Calculated properties

We ran r2SCAN on Zr2TiPt3GeSi2 (Imm2, no. 44) (remark: without LO-TO splitting) and found that its maximum zone-center phonon frequency (no LO-TO splitting) is 337 cm^-1.

We ran PBEsol on ordered In0.5Al0.5BP2 (Pmm2, no. 25) (at a pressure of 7.5 GPa) (remark: without LO-TO splitting) and found that its maximum zone-center phonon frequency (no LO-TO splitting) is 683 cm^-1.

We ran PBEsol on ordered Mg0.5Hg0.5Se (P-4m2, no. 115) (+2.4% equibiaxial strain in (001)) (remark: without LO-TO splitting) and found that its maximum zone-center phonon frequency (no LO-TO splitting) is 275 cm^-1.

When Ga4BSb5 (R3m, no. 160) is calculated with SevenNet-0 (machine-learned potential) (remark: without LO-TO splitting), the maximum zone-center phonon frequency (no LO-TO splitting) is 453 cm^-1.

When MgRhPdZn (F-43m, no. 216) is calculated with PBEsol (remark: without LO-TO splitting), the maximum zone-center phonon frequency (no LO-TO splitting) is 309 cm^-1.

When Sc2ZnO4 (R3m) (at 8 GPa) is calculated with PBEsol (remark: without LO-TO splitting), the maximum zone-center phonon frequency (no LO-TO splitting) is 702 cm^-1.

We ran PET-OMAD-S (machine-learned potential) on VHfMoC3 (P-3m1, no. 164) (remark: without LO-TO splitting) and found that its maximum zone-center phonon frequency (no LO-TO splitting) is 700 cm^-1.

When TiPtAg (P4/nmm, no. 129) is calculated with PBEsol (remark: without LO-TO splitting), the maximum zone-center phonon frequency (no LO-TO splitting) is 265 cm^-1.

When wurtzite MgSe (P63mc, no. 186) (uniaxial strain ε = +1.5% along [1-100]) is calculated with PBEsol (remark: without LO-TO splitting), the maximum zone-center phonon frequency (no LO-TO splitting) is 285 cm^-1.

When CoSn2 (I4/mcm, no. 140) (uniaxial strain ε = -1.2% along [100]) is calculated with PET-OMat-S (machine-learned potential) (remark: without LO-TO splitting), the maximum zone-center phonon frequency (no LO-TO splitting) is 215 cm^-1.

When CrSbF6 (R-3) (+3% shear strain between [1-100] and [0001]) is calculated with PBEsol (remark: without LO-TO splitting), the maximum zone-center phonon frequency (no LO-TO splitting) is 556 cm^-1.

We ran PBEsol+D3 on Ca2SiF8 (C2/m, no. 12) (remark: without LO-TO splitting) and found that its maximum zone-center phonon frequency (no LO-TO splitting) is 827 cm^-1.

We ran r2SCAN on HfRuSi (Pnma, no. 62) (remark: without LO-TO splitting) and found that its maximum zone-center phonon frequency (no LO-TO splitting) is 410 cm^-1.

We ran r2SCAN on ordered AlP0.2As0.6Sb0.2 (R3m, no. 160) (remark: without LO-TO splitting) and found that its maximum zone-center phonon frequency (no LO-TO splitting) is 436 cm^-1.

When Nb3Rh2Pt (P4/mmm, no. 123) is calculated with HSE06 (remark: without LO-TO splitting), the maximum zone-center phonon frequency (no LO-TO splitting) is 227 cm^-1.

When ordered ZnS0.75Se0.25 (P3m1, no. 156) is calculated with PBEsol (remark: without LO-TO splitting), the maximum zone-center phonon frequency (no LO-TO splitting) is 334 cm^-1.

When Ga2SiTe (I-42d) is calculated with PET-OMAD-S+D3(BJ) (machine-learned potential) (remark: without LO-TO splitting), the maximum zone-center phonon frequency (no LO-TO splitting) is 414 cm^-1.

We ran PBEsol on Ca2HgNBi (P4/mmm, no. 123) (remark: without LO-TO splitting) and found that its maximum zone-center phonon frequency (no LO-TO splitting) is 366 cm^-1.

When PtAu2 (P-3m1, no. 164) is calculated with EAM (force field) (remark: without LO-TO splitting), the maximum zone-center phonon frequency (no LO-TO splitting) is 121 cm^-1.

We ran r2SCAN on pyroxene-type BiGaO3 (biaxially strained by +1.5% in the (010) plane, cell otherwise fixed) (remark: without LO-TO splitting) and found that its maximum zone-center phonon frequency (no LO-TO splitting) is 726 cm^-1.

When ordered MgBr0.5I1.5 (Pm, no. 6) (uniaxial strain ε = +3% along [010]) is calculated with HSE06+D3 (remark: without LO-TO splitting), the maximum zone-center phonon frequency (no LO-TO splitting) is 270 cm^-1.

We ran HSE06 on CaMgZn2Ga (I-4m2) (remark: without LO-TO splitting) and found that its maximum zone-center phonon frequency (no LO-TO splitting) is 238 cm^-1.

We ran HSE06 on ordered Hf0.5Zr0.5TiAs (I4mm, no. 107) (remark: without LO-TO splitting) and found that its maximum zone-center phonon frequency (no LO-TO splitting) is 372 cm^-1.

We ran PBEsol on AgMg2BO4 (I-42m) (remark: without LO-TO splitting) and found that its maximum zone-center phonon frequency (no LO-TO splitting) is 860 cm^-1.

When YCo2P2 (I4/mmm, no. 139) (-2.4% equibiaxial strain in (100)) is calculated with HSE06 (remark: without LO-TO splitting), the maximum zone-center phonon frequency (no LO-TO splitting) is 458 cm^-1.

When CaPtMnSi2 (I-4m2) is calculated with HSE06 (remark: without LO-TO splitting), the maximum zone-center phonon frequency (no LO-TO splitting) is 372 cm^-1.

We ran rVV10 on Hf2TiTe6 (P-3m1, no. 164) (remark: without LO-TO splitting) and found that its maximum zone-center phonon frequency (no LO-TO splitting) is 233 cm^-1.

We ran PBEsol on YNiB2 (Amm2, no. 38) (uniaxial strain ε = +0.75% along [100]) (remark: without LO-TO splitting) and found that its maximum zone-center phonon frequency (no LO-TO splitting) is 1009 cm^-1.

When Ti7Mo (P4/mmm, no. 123) is calculated with HSE06 (remark: without LO-TO splitting), the maximum zone-center phonon frequency (no LO-TO splitting) is 261 cm^-1.

When CaBi2O6 (P-31m, no. 162) (biaxially strained by +1% in the (0001) plane, cell otherwise fixed) is calculated with HSE06 (remark: without LO-TO splitting), the maximum zone-center phonon frequency (no LO-TO splitting) is 588 cm^-1.

When ordered Ti0.5Hf0.5VN2 (P3m1, no. 156) is calculated with PET-OMat-S (machine-learned potential) (remark: without LO-TO splitting), the maximum zone-center phonon frequency (no LO-TO splitting) is 735 cm^-1.

We ran PET-MAD-S 1.6 (machine-learned potential) on Nb5Ni (Cmmm, no. 65) (at a pressure of 10 GPa) (remark: without LO-TO splitting) and found that its maximum zone-center phonon frequency (no LO-TO splitting) is 257 cm^-1.